We ran transition-state theory on r²SCAN+rVV10 (no better than guessing on published processes) on the initial uptake of MoCl5 after the inhibitor 3-hexyne (100 Pa; a full layer wherever it stays) on bare Mo(110) versus AlN(0001), with NH2 on three in four of the top Al atoms and NH3 on the rest (precursor at 10 Pa) (remark: this method missed its lab check on sticking probabilities; first steps on ideal surfaces, not a film's selectivity; this approach missed its lab check on selectivity; uptake on AlN may be too low; uptake on Mo(110) is rough) and found that its log10[uptake rate on Mo(110) / uptake rate on AlN] at 250 °C is 3.2.